First-principles data

Crystal, Case, Theory, Remark, Interatomic potential at 1.1 Å [eV], Interatomic potential at 1.2 Å [eV], Interatomic potential at 1.3 Å [eV], Interatomic potential at 1.4 Å [eV], Interatomic potential at 1.5 Å [eV], Interatomic potential at 1.6 Å [eV]
pair of neutral Re and Os atoms in vacuum, "state: lowest found, energy reference: free atoms", scalar-relativistic PBE0, "not checked against measurements; lacks spin-orbit coupling, which matters here", 170.1, 101.5, 59.09, 33.11, 17.30, 7.825